Calculated properties

Compound, Space group, System, Theory, Remark, Highest-frequency Γ mode without LO–TO splitting [1/cm]
AuB, #139, constrained to the PtB lattice, DFT-PBEsol, without LO-TO splitting, 1004